When monoclinic SrCaSiGeN$_2$ (Pm, #6) is calculated with HSEsol (remark: doubtful: it includes the strain energy of another functional's geometry), the energy relative to the composition-weighted average of SrCaGe$_2$N$_2$ and SrCaSi$_2$N$_2$ in their P21/m forms is 13.45 meV/atom.
We ran DFT-r2SCAN on a gallium-on-silicon substitution (Ga$_{Si}$) (site 1 of 2) in rhombohedral La$_2$PtAl$_6$Si$_4$ (R$\bar{3}$m, #166) (1/16 substitution) and found that its DOS near E$_F$ (about ±0.4 eV) is 0.255 states/eV per atom.